First-principles data

the dissociation of adsorbed HfHNCl into adsorbed HfHCl and N on Hf/N-terminated HfN(100) was studied in rev-vdW-DF2, where its Hf–N distance in the transition state, breaking bond equals 2.89 angstrom, its magnitude of the imaginary frequency at the transition state in the rigid-slab approximation equals 66 cm⁻¹, its net Bader charge on the adsorbate in the activated complex equals -1.42 e and its ΔE_ZPE‡ for the forward reaction equals -0.03 eV.
Within rev-vdW-DF2//r2SCAN+rVV10, the etch step (*Ge)2SiCl2 + H(g) → (*Ge)SiHCl2 + *Ge• (H• breaking the Si-Ge back bond, from the Si side; once the site has reacted with 1 Cl2) on Si0.5Ge0.5(100)-(2×1), with one Cl on each dimer atom (at a site with one Si that starts bonded to Cl at 2.03, Cl at 2.09, Ge at 2.37 and Ge at 2.43 Å, whose 2.43 Å bond breaks, 1.22 nm² cell) (remark: r2SCAN+rVV10 missed its lab check on barriers; a lower path may exist; for an etchant aimed at that atom, though a free one may go elsewhere; includes the strain of a crowded layer; one random arrangement of the alloy; semilocal DFT tends to lower or remove radicals' barriers; the saddle may be that of another motion) is found to have an Ea (from the adsorbed state) of 0.04 eV, a saddle-point energy relative to the separated-reactant asymptote of -0.03 eV, a backward barrier of 1.65 eV and a largest energy rise from any state to a later one on the reaction profile (overall barrier) of 0.04 eV.
A Cd-for-Si substitution in alpha-quartz silicon(IV) oxide in P3₂21 (charge -1, spin 1/2, about C1 symmetry, nucleus: O with 1 Si at 1.66 Å and 1 Cd at 2.40 Å, with the most spin) was studied in DD-PBE0 on HSE06 geometries, where its a_iso(¹⁷O) equals -54.2 MHz, its anisotropic ¹⁷O hyperfine coupling constant b (A∥ = a + 2b) equals -137 MHz, its ¹⁷O quadrupole coupling constant equals -15.8 MHz and its Voronoi spin population of the atom equals 0.943 electrons.
Cr solute in dipalladium silicide in P6̄2m (element-rich limits at μi = μi(pure element) or where a vacancy formation energy reaches zero, other compounds neglected) was studied in PBEsol on r2SCAN geometries (remark: the same calculation in r2SCAN missed its lab check), where its Pd-rich equilibrium activation enthalpy of diffusion via V_Pd, with its most stable site as the zero of energy equals 3.84 eV and its equilibrium activation energy for diffusion by the Pd vacancy mechanism, relative to its most stable site (Si-rich limit) equals 1.82 eV.
An O-for-S substitution adjacent to a Cl-for-S substitution in molybdenite (moly disulfide) in P6₃/mmc (2H polytype, at the measured lattice, charge 0, Cs symmetry, local vibrational mode: the 3rd highest of 3) was studied in r²SCAN (remark: may lie within the host's longitudinal optical band), where its harmonic vibrational wavenumber equals 499 cm⁻¹.
InAlP₂ (P-4m2) with 3.12% of the P sites occupied by O (6.8×10²⁰ cm⁻³) (non-SOC calculation, ordered alloy host at its undoped r2SCAN lattice constants, periodic neutral impurity array) was studied in LAK on r2SCAN geometries (remark: not checked against measurements; other states lie between the host-like edges), where its computed HOMO–LUMO gap of the doped supercell over the sampled k-points equals 0.685 eV.
Within r2SCAN on HSE06 geometries, an Y-for-Zr substitution adjacent to a Hf-for-Zr substitution in monoclinic zirconium(IV) oxide (charge +1, spin 1, about C1 symmetry, nucleus: O with 3 Zr at 2.09 to 2.40 Å and 1 O at 2.26 Å, 2.68 Å from the atom with the most spin) (remark: in a test radical the isotropic part was over 25% off the all-electron value) is found to have an a_iso(¹⁷O) of -44.9 MHz and an anisotropic ¹⁷O hyperfine coupling constant b (A∥ = a + 2b) of -31.7 MHz.
OH(ads) on Si-terminated t-WSi₂(112) (O precoverage = 14.5 nm⁻²) (surface cell area 1.24 nm²) was studied in rev-vdW-DF2 (remark: this method missed its lab check on clean surfaces; the surface itself rearranges; the layer rearranges into a higher form than its reference, and a lower one may exist; the layer has a lower arrangement that the search missed; may include a further rebuilding of the surface), where its ΔEf [H₂O(g)/H₂(g) reference] equals -1.80 eV and its change in E_ads with respect to the pristine surface (positive = less strongly bound) equals -0.41 eV.
Pt hopping between interstitial positions in zirconium disilicide in Cmcm (c < a < b setting) was studied in RPBE on r2SCAN geometries (remark: not checked against measurements), where its barrier to migration parallel to the (010) plane equals 2.42 eV, its upper bound on the migration barrier for three-dimensional diffusion equals 4.79 eV and its dissolution energy of Pt at the rate-limiting saddle point (reference: bulk platinum) equals 1.94 eV.
Within r2SCAN+rVV10//rev-vdW-DF2, dissociation of adsorbed SiH₃CH₃ into SiH₂CH₃* and H* on Si-terminated CoSi₂(111) bearing 1.3 ⁱPr-amd per nm² (1.49 nm² cell, iPr-amd: N,N'-diisopropylacetamidinate) (remark: the same calculation in rev-vdW-DF2 missed its lab check on clean surfaces' barriers) is found to have an Ea from the adsorbed reactant of 0.48 eV, a reverse Ea relative to isolated adsorbed products of 1.64 eV and a transition-state energy referenced to the vapor-phase reactant of 0.22 eV.
Within rev-vdW-DF2, the band of the antisymmetric N-H stretch of NH2 bonded to Hf (3 modes per cell) at the reacting site before the step N-H* + N-Hf(NH2)3* → (N)2Hf(NH2)2* + NH3 (earlier: HfCl4 binds at N-H and loses Cl as HCl, then NH3 replaces the grafted group's Cl with NH2, releasing HCl (three times)) on β-Si₃N₄(0001) surface terminated with 6.0 NH₂ and 6.0 NH per nm² (cell area 1.5 nm²) (remark: such values missed their lab check in r2SCAN+rVV10) is found to have an intensity-weighted mean harmonic frequency of 3455 cm⁻¹.
The O vacancy adjacent to a Zr-for-Hf substitution in hafnium(IV) oxide in Pca2₁ (charge +1, spin 1/2, on the O site with 3 Hf at a mean 2.10 Å, about C1 symmetry, nucleus: O with 2 Hf at 2.05 to 2.15 Å and 1 Zr at 2.12 Å, 2.12 Å from the atom with the most spin) was studied in r2SCAN on HSE06 geometries (remark: the electron may be partly the host's own), where its ¹⁷O quadrupole coupling constant equals 0.85 MHz and its Voronoi spin population of the atom equals 0.046 electrons.
Al(acac)I adsorbed on Al/Cu-terminated θ-CuAl2(101) (acac: acetylacetonate) was studied in RPBE//rev-vdW-DF2 (remark: the same calculation in rev-vdW-DF2 missed its lab check), where its formation energy referenced to solid Al and gas-phase CH₄, H₂O, HI and H₂ equals 3.77 eV.
Within r2SCAN+rVV10, a bilayer of GaSe-type Ga2SSe (Se-Ga-Ga-S from the bottom) on SnS2 with its upper layer shifted 1/6 of the cell's long diagonal from AbC CbbC stacking (stacking written bottom first, anion sites capitalized, strained to a common cell, AbC AccA stacking sits at 1/3) (remark: not checked against measurements) is found to have an energy relative to AbC AccA stacking of 43.61 meV per unit cell, an interlayer spacing d (between the facing atomic planes) of 3.568 angstrom and a potential step (top vacuum minus bottom vacuum) of -190.4 mV.
Within LAK on r2SCAN+rVV10 geometries, MoS₂ (2H polytype, P63/mmc) containing 7.7×10²⁰ Ru atoms per cm³ on 4.17% of its Mo lattice sites (bulk layered, fixed cell of the undoped crystal (r2SCAN+rVV10), periodic neutral dopants, C2v site, SOC excluded) (remark: not checked against measurements; another form is close in energy, and other methods may prefer it; the valence band edge is ill-defined) is found to have a computed band center of the lowest impurity band in the band gap, measured from the valence band maximum of 0.22 eV, a computed bottom of the lowest dopant-induced band in the gap, with respect to the VBM of 0.14 eV, a computed lowest gap impurity band, upper edge above the VBM of 0.28 eV, an occupancy of the lowest in-gap impurity band of 100 %, a Ru character of the lowest in-gap impurity band of 21 % and a ruthenium-neighbour weight of the lowest impurity band in the gap of 12 %.
Within r2SCAN+rVV10, layered hexagonal (flat-constrained) Al₀.₇₅Sc₀.₂₅N anion-doped with O on 6.25% of anion sites and charge-compensated by vacancies on 2.08% of cation sites (0% biaxial strain relative to the wurtzite phase's (0001) plane, one Al₃₅Sc₁₂N₄₅O₃ SQS cell) (remark: not checked against measurements) is found to have an a-axis length of 3.221 angstrom and a unit-cell parameter c of 4.463 angstrom.
a single In atom adsorbed at the B step edge (triangular microfacet) of Cu(111) was studied in GGA-PBEsol (remark: the same calculation in r2SCAN+rVV10 missed its lab check on barriers), where its energy barrier for adatom hops across the upper terrace equals 0.038 eV, its barrier to adatom hopping along the ascending step edge, on the lower terrace side equals 0.245 eV, its E_hop for descent over the step (from the upper edge) equals 0.310 eV, its Ehrlich-Schwoebel (ES) barrier, hopping mechanism, as descent saddle minus terrace saddle equals 0.273 eV, its exchange barrier for interlayer transport down the step, measured from the upper-edge site equals 0.213 eV and its Ehrlich-Schwoebel (ES) barrier, exchange mechanism, as descent saddle minus terrace saddle equals 0.176 eV.
the vapor-phase ligand metathesis of BBr(CH₃)₂ with Al(CH₃)₃ giving B(CH₃)₃ and Al(CH₃)₂Br was studied in PBE0-D3(BJ)//ωB97X-D3(BJ) (remark: not checked against measurements), where its ΔrH(298 K) equals -84.8 kJ mol⁻¹.
Dissolved Zn in Ti in P63/mmc was studied in r²SCAN (remark: this method missed its lab check), where its equilibrium interstitial diffusion activation energy Q, measured from its lowest-energy site equals 2.74 eV.
Within r2SCAN+rVV10, Sr/Ta-codoped Hf₀.₅Zr₀.₅O₂ in the antipolar Pbca phase, 6.25 cation% Sr and 12.5 cation% Ta (fully relaxed Hf₁₃Zr₁₃Ta₄Sr₂O₆₄ supercell, one special quasi-random structure) (remark: not checked against measurements) is found to have a total energy difference with respect to the polar Pca2_1 polymorph of -16.4 meV per formula unit.
An O atom (neighbours Ga at 1.85 Å (which has 4 O), Zn at 1.90 Å (4 O), Zn at 1.91 Å (4 O)) in amorphous In-Ga-Zn oxide (In:Ga:Zn = 1:3:6) (defect-free, quenched sample 6, 1 eV broadening, energy scale calibrated to ZnO's measured peak) was studied in LAK with a full core hole on r2SCAN geometries (remark: not checked against measurements; a learned potential made the glass), where its cross section at the 1st of 2 maxima in the O K-edge NEXAFS spectrum equals 1.17 Mb and its σ_abs at O K-edge peak 2 of 2 equals 0.39 Mb.
Li on Zn's site next to interstitial F in InGaZnO4 in P2/m (Ga and Zn ordered in rows, charge +1, spin 3/2, about C1 symmetry, nucleus: Zn with 4 O at 1.94 to 1.98 Å, 4.22 Å from the atom with the most spin) was studied in HSE (remark: the isotropic part lacks core polarization), where its smallest-magnitude principal value of the ⁶⁷Zn hyperfine tensor equals -7.25 MHz, its principal component of A(⁶⁷Zn) with the second-largest absolute value equals -8.54 MHz and its zinc-67 hyperfine interaction along the principal axis of strongest coupling equals -9.27 MHz.
A surface Ir atom (bonded to 9 Ir, and to Mo of the adsorbate; 0.1 Å above the adsorbate-free surface's top heavy atom) beside the adsorbed product of the step MoO2Cl2 → MoOCl2* + O* on pristine Ir(111) (adsorbed at an areal density of 0.98/nm²) was studied in r2SCAN+rVV10 (remark: the product may have lower forms), where its min. Ir-Ir bond distance equals 2.65 angstrom, its Ir-Ir bond length (max) equals 2.84 angstrom and its Ir–Mo bond length to the adsorbate equals 2.37 angstrom.
Within rev-vdW-DF2, the step in which adsorbed Pt(CH₂CHCH₂)₂ and adsorbed O react to give adsorbed Pt(CH₂CHCH₂)(CH₂CHCH) and adsorbed OH on Pt(111) is found to have a C–H distance in the transition state, breaking bond of 1.38 angstrom, a H-O separation at the saddle point for the nascent bond of 1.25 angstrom, a magnitude of the imaginary frequency at the transition state in the rigid-slab approximation of 1468 cm⁻¹, a net Bader charge on the adsorbate in the activated complex of -0.30 e and a ΔE_ZPE‡ for the forward reaction of -0.15 eV.
H interstitial near the m-HfO₂(001)/a-SiO₂ interface (0.2 Å from interface 2 in a-SiO₂, bonded to 1 O for q = +2 and to 1 Hf + 1 Si for q = -1) was studied in HISS (remark: one site in one model; the same calculation in HSE06 missed its lab check), where its Et − EV (+2/+1, m-HfO₂) equals 0.12 eV and its Et − EV (+1/-1, m-HfO₂) equals 4.84 eV.
Within LDA, non-polar orthorhombic (Pbcn) HfO2 with S on 3.12% of the anion sites (σ = 0, Hf₃₂O₆₂S₂ supercell) (remark: not checked against measurements) is found to have a shortest pseudocubic lattice parameter of 4.932 angstrom, a bpc (apc ≤ bpc ≤ cpc) of 5.165 angstrom and a max(apc, bpc, cpc) of 5.637 angstrom.
Within ωB97M-V/C-PCM//B3LYP-D4, Si–Si hydrolysis of SiHF₂-SiH₃ (silicon cluster model, aqueous, NH₃-assisted) (associative attack at 1 molar etchant, with 3 more water molecules included explicitly) (remark: this method missed its lab check) is found to have a ΔG‡ at 25 °C (maximum rise in G from the reactants or any prior minimum) of 51.3 kJ mol⁻¹ and a log10 of the pseudo-first-order Eyring rate constant per bond in s⁻¹ at 25 °C and 1 mol/L etchant of 3.8.
Within binary-encounter-Bethe (BEB) theory on Hartree-Fock orbitals with an ωB97M-V threshold, gaseous BCl2(NiPr2) (name: dichloro(diisopropylamino)borane) (remark: this method missed its lab check) is found to have a peak electron-impact total ionization cross section (TICS) of 24.8 Å².
Within LAK on r2SCAN geometries, an O atom (bonded to 1 In, 1 Ga and 1 Zn; 3.49 Å from the defect) at an O vacancy (charge +2; the missing O was bonded to 1 In, 2 Ga and 1 Zn; nearest metals Zn at 2.2 Å, Ga at 2.3 Å, Ga at 2.4 Å, In at 2.5 Å and Zn at 3.4 Å) in amorphous 3:1:2 indium-gallium-zinc oxide (remark: such values missed their lab check; a learned potential made the glass) is found to have an electric quadrupole coupling constant C_Q of the O-17 nucleus of 4.81 MHz.
Within DD-RSH-CAM, a Sn-for-Se substitution in MgZn₃Se₄ in P4̄3m (alloy with an ordered atomic arrangement) (remark: this charge state isn't settled) is found to have a minimum Sn–Zn interatomic distance in charge state -2 of 2.50 angstrom and a distance of the Sn atom from the lattice site, charge -2 of 0.10 angstrom.
Within PBE0-D3(BJ) on r2SCAN+rVV10 geometries, the reaction Si-C + H2S → Si-SH + H-C of one molecule with one Si-C bond in organosilicate glass (SiCOH) with 25% of its bridges as Si-CH₂-Si (Si₃₂C₁₆O₄₈H₃₂ model) (1.85 Å bond selected for a low-energy activated complex, first shell of 2 O and 2 C for the attacked Si, 2 H and 2 Si for the leaving C, Si–C–neighbor angles 106°, 111°, 114°) (remark: the glass is a bond-switching model) is found to have a computed electronic gap of the cell at k = 0 before the gas molecule enters of 7.17 eV, a computed cell bandgap at the Γ point with the molecule adjacent, prior to reaction of 7.11 eV, a computed electronic gap of the cell at k = 0 in the transition state (TS) of 5.88 eV and a computed cell bandgap at the Γ point after the reaction of 6.82 eV.
A Si-for-Al substitution adjacent to a N-for-O substitution in α-aluminum(III) oxide (charge +1, spin 1/2, about C1 symmetry, nucleus: N with 1 Si at 1.80 Å and 3 Al at 1.93 to 2.16 Å, part of the defect and with the most spin) was studied in r2SCAN on HSE06 geometries (remark: in a test radical the isotropic part was over 25% off the all-electron value), where its isotropic ¹⁴N hfcc equals 46.8 MHz and its axial part b of the ¹⁴N hyperfine interaction (A∥ = a_iso + 2b) equals 38.6 MHz.